Calculated properties

BaCdAsF (P4/nmm) | LDA | electron effective mass 0.24 electron masses
tetragonal lead titanate (P4mm), -1.5% uniaxial strain along [100] | HSE06 | calculated smallest direct gap 3.800 eV
MgZnO2 (Pmc21) | r²SCAN+D3(BJ) | lowest optical phonon at the zone centre (negative if imaginary) 98.41 cm⁻¹
GaBP2 (R3m), +1% uniaxial strain along [0001] | LDA | lowest optical phonon at the zone centre (negative if imaginary) 123.3 cm⁻¹
Ti4Si3Ge (P2/m) | TPSS | density of states within about 0.2 eV of the Fermi level 0.524 states/eV per atom
SnCdZn4O6 (R3) | MS2 (remark: doubtful: it includes the strain energy of another functional's geometry) | formation energy -1.3 eV per atom
NaCrO2 (sodium chromite) (C2/m) | PET-OMat-S (machine-learned potential) (remark: doubtful) | shear modulus (Hill average) 79.64 GPa | Young's modulus (Hill average) 195.9 GPa | Poisson's ratio (Hill average) 0.230 | longitudinal speed of sound in a polycrystal 7.413 km/s | transverse speed of sound in a polycrystal 4.391 km/s | elastic Debye temperature 656.0 K
LuNi2Si2 (I4/mmm) | r2SCAN | density of states within about 0.2 eV of the Fermi level 0.560 states/eV per atom